At the r2SCAN+D3(BJ)-ATM level, HfTiSi2S8 (I-4m2) (-2.25% uniaxial strain along [100]) shows a calculated smallest direct gap of 1.367 eV.
According to DFT (PBEsol), rhombohedral MgZn2In2O6 (R3m, #160) (+2% biaxial strain in (11-20), no Poisson relaxation) has a calculated smallest direct gap of 0.932 eV.
According to DFT (PBEsol), Sr2SbCl (R-3m) has a calculated smallest direct gap of 0.930 eV.
According to HISS+SOC, MgZn2Te3 (P-4m2) has a calculated smallest direct gap of 2.502 eV.